Simulation summary

## hexagonal ZrSSe (No. 186), 2D sheet, 1 monolayer
PBE+D3(BJ) results
remark: doubtful
ionization potential: 6.48 eV

## tetragonal ordered Mg0.5Cd0.5S(110) surface (No. 123), film thickness 15.9 Å
HSE06@PBE results
ionization potential: 5.40 eV

## rhombohedral ordered Ga0.2Al0.8As(11-20) surface (No. 160), film thickness 6.1 Å
PBE results
ionization potential: 5.29 eV

## rhombohedral BiSbSTe2 (No. 160), 2D sheet, 2L
PBE+D3 results
remark: doubtful
ionization potential: 4.36 eV

## tetragonal BiSi2TaO8(100) surface (No. 119), film thickness 6.9 Å
HSE06@PBE results
ionization potential: 7.58 eV

## trigonal H2P2ZrO6 (No. 164), 2D sheet, 1 monolayer
PBEsol results
ionization potential: 6.35 eV

## monoclinic ordered HfS0.5Se1.5 (No. 6), 2D sheet, 1 monolayer
r2SCAN+D3(BJ) results
ionization potential: 5.98 eV

## baddeleyite (ZrO2), (010) face, film thickness 7.9 Å
PBE results
ionization potential: 3.73 eV

## cubic Cs2ZrI6(111) surface (No. 225), film thickness 20.0 Å
HSE06@PBE results
ionization potential: 6.19 eV

## LiCl, thin (10-10)-oriented layer, thickness ≈ 14 Å, F substituted for the outermost Cl
HSE06@PBE results
ionization potential: 8.07 eV

## TiO2(B), (100) face, film thickness 5.8 Å
SCAN results
ionization potential: 8.33 eV
experimental value: TiO2 (anatase, I41/amd): ionisation energy 7.3 eV (valence band maximum relative to vacuum)

## rhombohedral Al2O3(11-20) surface (No. 148), film thickness 4.8 Å
PBE results
ionization potential: 6.97 eV

## MoS2, neutral S-on-Mo antisite defect in a sheet, with -2.4% equibiaxial in-plane strain applied to a 36-atom cell
HSE06 results
ionization potential: 5.82 eV

## rhombohedral ordered SnS0.5Se0.5(11-20) surface (No. 166), film thickness 4.1 Å
PBEsol results
ionization potential: 4.86 eV

## Bi2Te2Se, 2D sheet
PBEsol results
ionization potential: 5.42 eV

## stishovite (SiO2), (101) face, film thickness 6.8 Å
HSE06@PBE results
ionization potential: 8.48 eV
experimental value: SiO2 (amorphous): ionisation energy 9.4 eV